First-principles data

| Compound | Symmetry | Case | Theory | Remark | Substitutional energy [eV] |
|---|---|---|---|---|---|
| triclinic Ca3Au8Si3 | P-1 | Ag on the Au site (Ag(Au)) (site 4 of 4), 1 of 16 replaced | HSE06 | doubtful: it includes the strain energy of another functional's geometry | 0.2 |
| tetragonal Cu2HgSnTe4 | I-42m | Be on the Cu site (Be(Cu)), 1 of 8 replaced | r2SCAN | - | 0.2 |